Computed values

ordered Sn0.75Ge0.25O (No. 1) by HSE06 (remark: doubtful: it includes the strain energy of another functional's geometry) → mixing energy relative to GeO and SnO in the Pca21 structure -6.661 meV/atom
SrLaSi3 (No. 63) by r2SCAN → formation enthalpy -0.62 eV atom⁻¹
Zr2TiSiO8 (Cmm2) by LDA → theoretical width of the largest electronic gap close to E_F 2.157 eV, theoretical HOMO-LUMO energy gap ΔE_HL 2.157 eV
NiAgZn4, slab cut parallel to the (100) plane, about 13 Å thick ({001} on the underlying tetragonal axes), with Li for the outermost Zn by HSE06 → theoretical energy gap 0.00 eV
(110)-oriented Ti4MnCo5 surface (No. 123), 4.2 Å film by PBEsol → density of states N(E) averaged over approximately E_F ± 0.2 eV 0.973 states/eV per atom, electron spin polarization in an energy window around E_F -1.45 %, maximum spin magnetic moment on a single atom 3.317 μB
Li3NdBi2 (P-3m1) by r2SCAN → total magnetic moment per atom 0.56 Bohr magnetons per atom
Fe5NiAl6 (Cmmm), (010) surface, 6.0 Å film by MS-PBEl (remark: doubtful: it includes the strain energy of another functional's geometry) → γ_surf 2.13 J/m²
Ag2HgGeSe2Te2 (No. 5), Ga_Hg defect, 1 in 4 by HSE06 → theoretical HOMO-LUMO energy gap ΔE_HL 0.000 eV
thortveitite-type In2Ge2O7, Co_In defect, 1 in 6 by HSE06 (remark: doubtful: the run may have ended in a false, metastable or unconverged electronic or spin state) → ΔE_sub 1.48 eV
K2VFCl4 (No. 123) by HSE06 → maximum spin magnetic moment on a single atom 1.884 μB
Rb2NbBr2I4 (No. 12) by r2SCAN+SOC → density of states N(E) averaged over approximately E_F ± 0.4 eV 0.705 states/eV per atom
(010)-oriented Rh2CoCu2Al5 surface (No. 38), 4.2 Å film by r2SCAN (remark: doubtful) → γ_surf 1.69 J/m²
Zr3Ti2Ir3 (No. 193), Fe_Ir defect, 16.7% Fe by r2SCAN → density of states N(E) averaged over approximately E_F ± 0.4 eV 0.946 states/eV per atom
SnGe3PbC5 (No. 160) by rVV10 → formation enthalpy 0.86 eV atom⁻¹
RbKPdBr4 (No. 47), neutral Vac_K defect, 28-atom cell, from the pure elements by r2SCAN → formation energy 4.75 eV
HgPbGe4Se4Te2 (No. 8) by MACE-MPA-0 (machine-learned potential) → formation enthalpy -0.21 eV atom⁻¹